{"compound": "(101) surface of α-cristobalite SiO2 with a single-silanol density of 4.9 nm⁻²", "system": "surface O atom (bonded to Si, and to Fe of the adsorbate; 0.3 Å below the adsorbate-free surface's top heavy atom) beside the adsorbed product of the step O-Fe(C5H5)* + HCOOH → O-Fe(O2CH)* + CpH (earlier: FeCp2 binds at O-H and loses Cp as CpH), θ = 0.61 nm⁻²", "method": "r2SCAN ΔSCF on r2SCAN+rVV10 geometries", "remark": "its lab check passed, but had no case like this; the product may have lower forms; less sure, as electrons probably drifted into a level that the hole pulls down", "E_B(O 1s) (adsorbate-free surface E_vac = 0, calibrated to one experimental line) [eV]": 536.47, "O 1s chemical shift referenced to the substrate's own O 1s line [eV]": -1.51, "relaxation contribution to the O 1s chemical shift with respect to the substrate peak [eV]": -0.48}
{"compound": "bare m-HfO2(-111) surface", "system": "surface O atom (bonded to 2 Hf, and to Sn of the adsorbate; 0.1 Å above the adsorbate-free surface's top heavy atom) beside intact adsorbed Sn(NMe2)4, θ = 0.76 nm⁻²", "method": "PBEsol ΔSCF on r2SCAN+rVV10 geometries", "remark": "its lab check passed, but had no case like this", "E_B(O 1s) (adsorbate-free surface E_vac = 0, calibrated to one experimental line) [eV]": 534.89, "O 1s chemical shift referenced to the substrate's own O 1s line [eV]": -0.77}